Simulation summary

With PBEsol on rescaled r²SCAN geometries, we obtain for a single N atom inserted into amorphous Ir45Ta55 (in one cell, at the highest saddle of the easiest endless path, with nearby atoms Ta 1.98, Ir 2.05, Ta 2.12, Ta 2.37 Å away, without zero-point energy) (remark: not checked against measurements; for H in metallic glasses such barriers are mostly above the measured ones; a learned potential made the glass) a per-atom activation energy of the permeation coefficient with N2 gas as the reference state of 0.21 eV and a diffusion energy barrier of 3.41 eV. Calculations on a single Br atom inserted into amorphous Ru50Ta50 (in one cell, at the highest saddle of the easiest endless path, with nearby atoms Ru 2.43, Ta 2.49, Ta 2.50, Ru 2.53, Ta 2.62, Ru 2.70, Ru 2.76 Å away, without zero-point energy) with RPBE on rescaled r²SCAN geometries (remark: not checked against measurements; for H in metallic glasses such barriers are mostly above the measured ones; a learned potential made the glass) yield a per-atom activation energy of the permeation coefficient with Br2 gas as the reference state of 4.33 eV. Calculations on an extra S atom in amorphous WSi2 (in one cell, at the highest saddle of the easiest endless path, with nearby atoms Si 2.17, W 2.36, W 2.37, Si 2.45, W 2.78 Å away, without zero-point energy) with RPBE on rescaled r²SCAN geometries (remark: not checked against measurements; for H in metallic glasses such barriers are mostly above the measured ones; a learned potential made the glass) yield a per-atom permeation barrier with respect to gaseous triplet S2 of 2.78 eV. Calculations on a single He atom inserted into amorphous Ru50Ta50 (single-cell result, rate-determining transition state of the easiest path percolating through the periodic cell, local environment Ta 1.81, Ta 2.08, Ru 2.27 Å, without zero-point energy) with RPBE on rescaled r²SCAN geometries (remark: not checked against measurements; for H in metallic glasses such barriers are mostly above the measured ones; a learned potential made the glass) yield an activation energy of permeation per atom, from He gas of 4.13 eV and a diffusion energy barrier of 1.60 eV. With PBEsol on rescaled r²SCAN geometries, we obtain for a single Cl atom inserted into amorphous Ru70Ta30 (ensemble average over cells, no zero-point contribution) (remark: not checked against measurements; an unconverged hop may be higher; for H in metallic glasses such barriers are mostly above the measured ones; a learned potential made the glass) a per-atom activation energy of the permeation coefficient with Cl2 gas as the reference state of 2.58 eV. With r²SCAN, we obtain for a single F atom inserted into amorphous Ru37Ta37N26 (ensemble average over cells, no zero-point contribution) (remark: not checked against measurements; for H in metallic glasses such barriers are mostly above the measured ones; a learned potential made the glass) a per-atom activation energy of the permeation coefficient with F2 gas as the reference state of -0.54 eV. Calculations on a single S atom inserted into amorphous Ti37Al27C36 (in one cell, at the highest saddle of the easiest endless path, with nearby atoms Al 2.39, Al 2.41, Ti 2.45, Ti 2.45, Ti 2.55, Al 2.74 Å away, without zero-point energy) with PBEsol on rescaled r²SCAN geometries (remark: not checked against measurements; for H in metallic glasses such barriers are mostly above the measured ones; a learned potential made the glass) yield a per-atom permeation barrier with respect to gaseous triplet S2 of -0.23 eV. Calculations on a single H atom inserted into amorphous Ti47N33O20 (ensemble average over cells, no zero-point contribution) with RPBE on rescaled r²SCAN geometries (remark: not checked against measurements; for H in metallic glasses such barriers are mostly above the measured ones; a learned potential made the glass) yield a per-atom activation energy of the permeation coefficient with H2 gas as the reference state of 1.31 eV and a diffusion energy barrier of 1.62 eV. With RPBE on rescaled r²SCAN geometries, we obtain for a single He atom inserted into amorphous Ta36Si14N50 (in one cell, at the highest saddle of the easiest endless path, with nearby atoms Ta 1.84, Si 2.06, N 2.17 Å away, without zero-point energy) (remark: not checked against measurements; for H in metallic glasses such barriers are mostly above the measured ones; a learned potential made the glass) an activation energy of permeation per atom, from He gas of 3.80 eV and a diffusion energy barrier of 3.00 eV. With r²SCAN, we obtain for an extra F atom in amorphous Ta50C25N25 (in one cell, at the highest saddle of the easiest endless path, with nearby atoms Ta 2.03, Ta 2.11, Ta 2.18 Å away, without zero-point energy) (remark: not checked against measurements; for H in metallic glasses such barriers are mostly above the measured ones; a learned potential made the glass) a per-atom activation energy of the permeation coefficient with F2 gas as the reference state of -1.10 eV and a diffusion energy barrier of 2.66 eV. With RPBE on rescaled r²SCAN geometries, we obtain for a single S atom inserted into amorphous Ta2N (in one cell, at the highest saddle of the easiest endless path, with nearby atoms Ta 2.25, Ta 2.34, Ta 2.38, Ta 2.44, Ta 2.53, Ta 2.78 Å away, without zero-point energy) (remark: not checked against measurements; an unconverged hop may be higher; for H in metallic glasses such barriers are mostly above the measured ones; a learned potential made the glass) a per-atom permeation barrier with respect to gaseous triplet S2 of 1.07 eV. With r²SCAN, we obtain for a single He atom inserted into amorphous Ti42Si8N50 (one supercell, highest-energy transition state of the easiest percolating path, with Ti atoms at 1.88, 1.96 and 2.07 Å, ZPE not included) (remark: not checked against measurements; for H in metallic glasses such barriers are mostly above the measured ones; a learned potential made the glass) an activation energy of permeation per atom, from He gas of 2.99 eV and a diffusion energy barrier of 2.51 eV. With RPBE on rescaled r²SCAN geometries, we obtain for a single B atom inserted into amorphous Ta36Si14N50 (ensemble average over cells, no zero-point contribution) (remark: not checked against measurements; the glass itself settled at a saddle, which makes this unsure; for H in metallic glasses such barriers are mostly above the measured ones; a learned potential made the glass) an apparent activation energy of permeation per atom, α-rhombohedral B reference of 2.18 eV. Calculations on a single O atom inserted into amorphous W64B20N16 (one supercell, highest-energy transition state of the easiest percolating path, with W atoms at 1.93, 1.98 and 2.10 Å, ZPE not included) with PBEsol on rescaled r²SCAN geometries (remark: not checked against measurements; for H in metallic glasses such barriers are mostly above the measured ones; a learned potential made the glass) yield a per-atom permeation barrier with respect to gaseous triplet O2 of -0.53 eV and a diffusion energy barrier of 2.33 eV. Calculations on an extra H atom in amorphous TaC (mean over cells, without zero-point energy) with RPBE on rescaled r²SCAN geometries (remark: not checked against measurements; for H in metallic glasses such barriers are mostly above the measured ones; a learned potential made the glass) yield a per-atom activation energy of the permeation coefficient with H2 gas as the reference state of 1.21 eV. Calculations on a single Cl atom inserted into amorphous Mo2C (in one cell, at the highest saddle of the easiest endless path, with nearby atoms Mo 2.34, Mo 2.39, Mo 2.39, Mo 2.53, C 2.64, Mo 2.87 Å away, without zero-point energy) with RPBE on rescaled r²SCAN geometries (remark: not checked against measurements; an unconverged hop may be higher; for H in metallic glasses such barriers are mostly above the measured ones; a learned potential made the glass) yield a per-atom activation energy of the permeation coefficient with Cl2 gas as the reference state of 4.29 eV. Calculations on an extra O atom in amorphous TaB2 (in one cell, at the highest saddle of the easiest endless path, with nearby atoms Ta 1.98, Ta 2.00, Ta 2.04, B 2.07, B 2.10 Å away, without zero-point energy) with RPBE on rescaled r²SCAN geometries (remark: not checked against measurements; a saddle's energy may be too low, if the glass itself settled; for H in metallic glasses such barriers are mostly above the measured ones; a learned potential made the glass) yield a per-atom permeation barrier with respect to gaseous triplet O2 of 0.93 eV. Calculations on a single O atom inserted into amorphous Ti60Ni40 (ensemble average over cells, no zero-point contribution) with RPBE on rescaled r²SCAN geometries (remark: not checked against measurements; for H in metallic glasses such barriers are mostly above the measured ones; a learned potential made the glass) yield a per-atom permeation barrier with respect to gaseous triplet O2 of -3.01 eV and a diffusion energy barrier of 1.94 eV. Calculations on an extra H atom in amorphous Ru72B28 (in one cell, at the highest saddle of the easiest endless path, with nearby atoms Ru 1.71, Ru 1.74, Ru 1.76, B 1.93 Å away, without zero-point energy) with r²SCAN (remark: this method missed its lab check on diffusion barriers; for H in metallic glasses such barriers are mostly above the measured ones; a learned potential made the glass) yield a per-atom activation energy of the permeation coefficient with H2 gas as the reference state of 0.66 eV and a diffusion energy barrier of 0.66 eV. Calculations on a single N atom inserted into amorphous TiN (single cell, highest saddle of the easiest percolating path, neighbours N 1.40, Ti 2.01, Ti 2.04, Ti 2.54 Å, no ZPE) with PBEsol on rescaled r²SCAN geometries (remark: not checked against measurements; exchange with the host's own atoms wasn't searched, and may be easier; for H in metallic glasses such barriers are mostly above the measured ones; a learned potential made the glass) yield a per-atom activation energy of the permeation coefficient with N2 gas as the reference state of 1.38 eV and a diffusion energy barrier of 3.47 eV. With PBEsol on rescaled r²SCAN geometries, we obtain for an extra F atom in amorphous W64B20N16 (in one cell, at the highest saddle of the easiest endless path, with nearby atoms W 2.02, W 2.07, W 2.31, W 2.41 Å away, without zero-point energy) (remark: not checked against measurements; a cell of the glass isn't fully settled; the settled glass's own saddles weren't calculated, which makes the barrier unsure; an unconverged hop may be higher; for H in metallic glasses such barriers are mostly above the measured ones; a learned potential made the glass) a per-atom activation energy of the permeation coefficient with F2 gas as the reference state of 0.88 eV. With RPBE on rescaled r²SCAN geometries, we obtain for a single C atom inserted into amorphous Ta75Si25 (in one cell, at the highest saddle of the easiest endless path, with nearby atoms Si 1.95, Ta 2.04, Ta 2.06, Ta 2.16, Ta 2.46 Å away, without zero-point energy) (remark: not checked against measurements; for H in metallic glasses such barriers are mostly above the measured ones; a learned potential made the glass) an activation energy for carbon permeation per atom, relative to diamond of 1.13 eV and a diffusion energy barrier of 2.62 eV. Calculations on a single S atom inserted into amorphous Ru50Ta50 (in one cell, at the highest saddle of the easiest endless path, with nearby atoms Ru 2.25, Ta 2.30, Ta 2.35, Ta 2.37, Ru 2.38, Ta 2.71 Å away, without zero-point energy) with r²SCAN (remark: not checked against measurements; for H in metallic glasses such barriers are mostly above the measured ones; a learned potential made the glass) yield a per-atom permeation barrier with respect to gaseous triplet S2 of 0.61 eV and a diffusion energy barrier of 2.67 eV.